DFT results

formula	symmetry	method	result
Cs3Lu2Cl9	#167	r2SCAN+rVV10 shifted to the HSE06 gap	refractive index in the long-wavelength limit 1.72; electronic contribution to the dielectric constant 2.96; index of refraction n for 589 nm light 1.74; Δn(λ → ∞) 0.014; optical anisotropy Δn (589 nm) 0.016; Abbe number (νd) 46
La2MgVO6	R-3	r2SCAN+U shifted to the HSE06 gap	refractive index in the long-wavelength limit 2.16; electronic contribution to the dielectric constant 4.65; index of refraction n for 589 nm light 2.24; Δn(λ → ∞) 0.023; optical anisotropy Δn (589 nm) 0.007; Abbe number (νd) 12
CuSc2InS4	#63	r2SCAN shifted to the HSE06 gap	refractive index in the long-wavelength limit 3.06; electronic contribution to the dielectric constant 9.33; index of refraction n for 589 nm light 3.39; Δn(λ → ∞) 0.065; optical anisotropy Δn (589 nm) 0.331; direct absorption onset at α = 1 μm⁻¹ 1.20 eV
ordered Ba0.8Sr0.2Br2	#87	r2SCAN+rVV10 shifted to the HSE06 gap	refractive index in the long-wavelength limit 1.79; electronic contribution to the dielectric constant 3.19; index of refraction n for 589 nm light 1.82; Δn(λ → ∞) 0.001; optical anisotropy Δn (589 nm) 0.001; Abbe number (νd) 36
NaTl2IrF6	#225	r2SCAN shifted to the HSE06 gap+SOC	refractive index in the long-wavelength limit 1.79; electronic contribution to the dielectric constant 3.19; index of refraction n for 589 nm light 1.82; Abbe number (νd) 37; direct absorption onset at α = 1 μm⁻¹ 3.96 eV; calculated optical absorption onset relative to Eg 0.82 eV
Mg30FeNbO32	P4/mmm	r2SCAN+U shifted to the HSE06 gap	refractive index in the long-wavelength limit 1.74; electronic contribution to the dielectric constant 3.03; index of refraction n for 589 nm light 1.82; Δn(λ → ∞) 0.013; optical anisotropy Δn (589 nm) 0.140; direct absorption onset at α = 1 μm⁻¹ 2.17 eV
C6H14Ge3N2O6	#18	r2SCAN+rVV10 shifted to the HSE06 gap	refractive index in the long-wavelength limit 1.63; electronic contribution to the dielectric constant 2.67; index of refraction n for 589 nm light 1.65; Δn(λ → ∞) 0.019; optical anisotropy Δn (589 nm) 0.019; Abbe number (νd) 58
Hg3CdS4	I-42m	r2SCAN+rVV10 shifted to the HSE06 gap	refractive index in the long-wavelength limit 2.81; electronic contribution to the dielectric constant 7.92; index of refraction n for 589 nm light 2.74; Δn(λ → ∞) 0.002; optical anisotropy Δn (589 nm) 0.004; direct absorption onset at α = 1 μm⁻¹ 0.83 eV
RbHg2InF8	#2	r2SCAN shifted to the HSE06 gap	refractive index in the long-wavelength limit 1.57; electronic contribution to the dielectric constant 2.48; index of refraction n for 589 nm light 1.59; Δn(λ → ∞) 0.088; optical anisotropy Δn (589 nm) 0.093; Abbe number (νd) 44
ZnFe2V3O11	#2	r2SCAN+U shifted to the HSE06 gap	refractive index in the long-wavelength limit 2.34; electronic contribution to the dielectric constant 5.47; index of refraction n for 589 nm light 2.34; Δn(λ → ∞) 0.159; optical anisotropy Δn (589 nm) 0.209; direct absorption onset at α = 1 μm⁻¹ 1.16 eV
Rb2In2SnO6	C2/m	r2SCAN shifted to the HSE06 gap	refractive index in the long-wavelength limit 1.81; electronic contribution to the dielectric constant 3.27; index of refraction n for 589 nm light 1.84; Δn(λ → ∞) 0.075; optical anisotropy Δn (589 nm) 0.080; Abbe number (νd) 34
RbTlAu2I4	#23	r2SCAN+rVV10 shifted to the HSE06 gap	refractive index in the long-wavelength limit 2.27; electronic contribution to the dielectric constant 5.13; index of refraction n for 589 nm light 2.41; Δn(λ → ∞) 0.228; optical anisotropy Δn (589 nm) 0.263; Abbe number (νd) 11